SnCaSe2 (space group I4_1/amd, No. 141), temperature: 300, bands: hse06, doping: 19 / Boltzmann transport at a constant relaxation time (r2SCAN's bands fitted to HSE06's, with spin-orbit coupling) / S (p = 10¹⁹ cm⁻³, T = 300 K, constant τ): 264 μV K⁻¹ / conductivity effective mass m*c for 10¹⁹ cm⁻³ p-type doping at 300 K: 0.15 mₑ / Fermi surface complexity factor at a hole concentration of 10¹⁹ cm⁻³ and 300 K: 11.8 / power factor S²σ at optimal hole doping at 300 K for a relaxation time of 10 fs: 16.6 μW/(cm K²) / (S²σ)_max for hole doping along the highest-PF axis (CRTA, τ = 10 fs, T = 300 K): 24.5 μW/(cm K²) / p-type PF_best/PF_worst at 300 K and the optimal doping for the best axis: 29.3
Y2TeSe2 (space group Immm), temperature: 300, bands: hse06, doping: 19 / Boltzmann transport at a constant relaxation time (r2SCAN's bands fitted to HSE06's, with spin-orbit coupling) / S (p = 10¹⁹ cm⁻³, T = 300 K, constant τ): 219 μV K⁻¹ / conductivity effective mass m*c for 10¹⁹ cm⁻³ p-type doping at 300 K: 0.43 mₑ / Fermi surface complexity factor at a hole concentration of 10¹⁹ cm⁻³ and 300 K: 1.3 / power factor S²σ at optimal hole doping at 300 K for a relaxation time of 10 fs: 11.5 μW/(cm K²) / (S²σ)_max for hole doping along the highest-PF axis (CRTA, τ = 10 fs, T = 300 K): 18.9 μW/(cm K²) / p-type PF_best/PF_worst at 300 K and the optimal doping for the best axis: 4.4